Within DFT (LDA), Pb2ZrSnO6 (space group R3m) (-0.8% biaxial strain in the (0001) plane) is found to have a volume per atom of 13.7 Å³/atom. Within PET-MAD-S 1.6 (machine-learned potential), Ta3V7Si6 (space group No. 189) is found to have a formation enthalpy of -0.62 eV per atom. Within PBE+D3(BJ), Sn2SSe3 (space group Pm) (+1.6% uniaxial strain along [001]) is found to have a volume per atom of 24.8 Å³/atom. Within DFT-PBE, Nb2ZrMoO8 (space group No. 25) (-1.5% axial strain in the [010] direction) is found to have a computed Eg of 0.00 eV. ζ′-Ag2Ga (+1% (0001) biaxial strain, out-of-plane dimension fixed) was studied in WC (remark: doubtful), where its density of electronic states g(E) within roughly 0.2 eV on either side of the Fermi level equals 0.298 states/eV per atom. MnPtNi6 (space group No. 123) was studied in SevenNet-l3i5 (machine-learned potential), where its formation enthalpy equals -0.07 eV per atom. ZnSnO2 (space group P21/m) was studied in PET-OMat-S (machine-learned potential), where its volume per atom equals 16.4 Å³/atom. Within PBEsol0, β-Y2Si2O7 (space group No. 12) (+3.38% [010]/[100] shear strain) is found to have a computed minimum direct energy gap of 7.136 eV.